Calculated properties

Task: estimate the HSE06@PBE result for a (110) thin film of NaI (thickness ~11 Å, Li replacing the outermost Na atoms).
Answer: theoretical lowest direct band-gap energy E_dir 4.129 eV